DFT results

Q: What does MACE-MPA-0 (machine-learned potential) give for KTi2CP (space group P4mm)?
A: The formation enthalpy is -0.4 eV atom⁻¹.

Task: estimate the PET-OMAD-S (machine-learned potential) result for ZnS (space group P63mc) (initial symmetry P63mc, configuration 1).
Answer: formation enthalpy -0.8 eV atom⁻¹
Measurements on ZnS (phase not stated) find a formation enthalpy of -206 kJ/mol (298 K).